ZrPtSe3Te, sheet by DFT (PBEsol) -> cell parameter a 3.720 Å, b lattice parameter 6.174 Å, average nearest-neighbor distance 2.568 Å, vertical distance between the top and bottom atoms 3.507 Å, shortest bond length from Pt to its first coordination sphere 2.518 Å, first-shell Pt bond distance (max.) 2.672 Å
NbMoN2 [P3m1], at 12 GPa by DFT (PBE) -> density of states N(E) averaged over approximately EF ± 0.2 eV 0.611 states/eV per atom, mean Fermi speed 3.048 10⁵ m/s